Compound	Case	Method	Remark	Isotropic ¹³⁹La hyperfine coupling a [MHz]	Axial ¹³⁹La hyperfine coupling b (A∥ = a + 2b) [MHz]
A-La$_{2}$O$_{3}$	oxygen divacancy, charge +1, spin 1/2, on the O site with 6 La at a mean 2.73 Å and the O site with 4 La at a mean 2.39 Å, about Cs symmetry, nucleus: La with 6 O at 2.35 to 2.62 Å, 4.02 Å from the atom with the most spin	r2SCAN on HSE06 geometries	hardly checked against measurements for such a metal; the orbital term is left out, and may be large; the isotropic part lacks core polarization	171	7.12